DFT results

When Mg3ZnS4 (space group Pmn21) is calculated with r²SCAN, the theoretical density is 2.53 g/cc, the energy relative to competing phases is 26 meV atom⁻¹ and the energy of cohesion is 3.78 eV per atom.
When BiRuS(010) (space group Pbca) is calculated with r²SCAN, the surface formation energy is 0.93 J m⁻².
When the H_i defect in Sr2ScTaO6 (space group P21/c) is calculated with r²SCAN, the change in cell volume induced by one extra hydrogen atom is 3.7 Å³ and the change in total magnetic moment of the cell on adding one H atom is 0.00 μ_B.
We ran r²SCAN on Ti2CrC3(21-30) (space group P63/mmc) and found that its work function Φ is 3.74 eV.
When Mg3V2O8 (space group I-4) is calculated with r²SCAN+U, the ΔE_f is -2.75 eV per atom.
When RbAuCl4(111) (space group C2/c) is calculated with r²SCAN+rVV10, the valence band maximum below the vacuum level is 7.54 eV.
When Bi8O13 (space group P1) is calculated with r²SCAN, the magnetic moment per atom is 0.00 Bohr magnetons per atom.
We ran r²SCANh on Mg15PtHf16N32 (space group P-4m2) and found that its ΔE_f is -1.62 eV per atom.
We ran r²SCAN+U on MgV2O5 (space group Cmcm) and found that its G is 42 GPa and its modulus of elasticity in tension is 111 GPa.
When LaMoO4 (space group C2/c) is calculated with r²SCAN+U, the volume per atom is 13.8 Å³/atom.
When RuSiAsP(111) (space group Pnma) is calculated with PBEsol, the surface formation energy is 1.52 J m⁻².
We ran r²SCAN on Fe6AlGe (space group P4/mmm) and found that its theoretical density is 7.44 g/cc, its energy relative to competing phases is 5 meV atom⁻¹, its energy of cohesion is 4.56 eV per atom and its DOS at the Fermi level is 0.43 per eV per atom.